| compound | case | method | remark | result |
|---|---|---|---|---|
| nitrogen vacancy near the Si4O5N2/Si(001) interface | a-Si4O5N2 side, 3.7 Å from interface 2, site with 3 Si nearest neighbors | hybrid DFT (HSE06) | one site in one model; a metastable level; this method missed its lab check | E(0/-1) − EV, with EV of Si 0.83 eV; CTL (0/-1) depth below the Si CBM 0.29 eV; 0/-1 CTL referenced to the VBM of amorphous Si4O5N2 3.16 eV; depth of the (0/-1) defect level below the conduction band edge of amorphous Si4O5N2 2.84 eV |
| hydroxylated α-Al2O3(0001), with 15.3 bridging OH per nm² | reaction O-H* + SiH2Cl2 → O-SiH2Cl* + HCl (first ligand exchange), 1.37 nm² cell | RPBE//r2SCAN+rVV10 | not checked against measurements | adsorption energy before reaction, E(adsorbed) − E(separated) 0.47 eV; energy of the separated products relative to the separated reactants 0.80 eV; energy change from the separated reactants to the separated products, at the energetically preferred site found 0.22 eV; reaction energy excluding product desorption (separated reactants to adsorbed products) 0.92 eV; E_des (product) -0.12 eV |
| clean (110) facet of Mo | reaction MoO2Br2 → MoO2Br* + Br* at a full inhibitor layer of acetic acid (bound by AcOH → C2H3O* + O* + ½ H2; 3.9 per nm²), less one molecule per cell,, lateral cell area 1.54 nm², under 10 Pa of gas | transition-state theory on rev-vdW-DF2//r2SCAN+rVV10 | not checked against measurements; an unconfirmed saddle; with estimated vibrations | Arrhenius activation energy of the reaction from the adsorbed state at 400 °C 0.55 eV; log10 of the surface reaction rate constant relative to the adsorbed state, k in s⁻¹, T = 400 °C 9.1; base-10 logarithm of the reverse rate coefficient in s⁻¹ at 400 °C 7.0; base-10 logarithm of the per-site forward rate in s⁻¹ at 400 °C, assuming no reverse reaction 4.1 |
| amorphous In-Ga-Zn oxide (In:Ga:Zn = 2:1:2) | Zn atom (neighbours O at 1.97, 1.99 and 1.99 Å; H at 1.86 Å; nearest metal Ga at 2.57 Å; 1.86 Å from the defect) at an O vacancy holding one H (charge 0; as H on metal; the missing O was bonded to 2 In and 2 Zn; nearest metals Zn at 1.9 Å, In at 2.1 Å, In at 2.3 Å, Zn at 2.4 Å and Ga at 2.7 Å) | HSE06 on r2SCAN geometries | not checked against measurements; a learned potential made the glass; it may ionize in a larger cell; the isotropic part lacks core polarization; this form is never the stable one in HSE06 | ⁶⁷Zn isotropic hf coupling 33.0 MHz; smallest-magnitude principal value of the ⁶⁷Zn hyperfine tensor 22.3 MHz; intermediate-magnitude principal value of the ⁶⁷Zn hyperfine tensor 28.8 MHz; largest-magnitude ⁶⁷Zn A-tensor principal component 47.8 MHz |